Task: estimate the r2SCAN with half a core hole result for an O atom (of a hydroxyl; neighbours Ga at 1.97 Å (which has 5 O), Zn at 2.10 Å (4 O), Zn at 2.21 Å (4 O); H at 0.971 Å; 0.97 Å from the defect) at interstitial H (charge +1; as a hydroxyl; nearest metals Ga at 2.3 Å, Zn at 2.4 Å, Zn at 2.5 Å, Zn at 2.6 Å and In at 3.1 Å) in amorphous multicomponent oxide with In, Ga and Zn cations in a mole ratio of 1:1:2 (remark: such values missed their lab check; a learned potential made the glass).
Answer: O K-edge onset energy relative to that of the same atom in the defect-free cell 1.94 eV and O K-edge XAS centroid shift vs. the same atom in the defect-free structure 0.86 eV

Task: estimate the r2SCAN with a full core hole result for an O atom (of a hydroxyl; neighbours In at 2.17 Å (which has 5 O), In at 2.34 Å (6 O), In at 2.59 Å (7 O); H at 0.980 Å; 0.98 Å from the defect) at interstitial H (charge +1; as a hydroxyl; nearest metals In at 2.7 Å, In at 2.7 Å, In at 2.9 Å, Ga at 2.9 Å and In at 3.0 Å) in amorphous ternary oxide containing indium and gallium in a mole ratio of 1 to 1 (remark: such values missed their lab check; a learned potential made the glass).
Answer: O K-edge onset energy relative to that of the same atom in the defect-free cell 2.13 eV and O K-edge XAS centroid shift vs. the same atom in the defect-free structure 0.89 eV